Calculated properties

## cubic tantalum nitride TaN [Fm-3m, #225], mode I cleavage on (110), cut between atomic planes 1.55 Å apart, with Ta and N outermost on both sides
RPBE on rescaled r2SCAN geometries results
remark: not checked against measurements; in r2SCAN the structure is unstable, or nearly so, even before it's strained; the slab has begun to turn into another phase
rigid decohesion energy (sum over both surfaces, no relaxation): 4.09 J/m^2